First-principles data

Within TASK, substitutional Zn on the In site near the amorphous Al2O3/bixbyite In2O3(001) interface (3.9 Å into the bixbyite In2O3 from interface 1) (remark: one site in one model; one charge is only metastable; the same calculation in HSE06 missed its lab check) is found to have an EV-referenced ε(+1/0) of bixbyite In2O3 of -0.04 eV.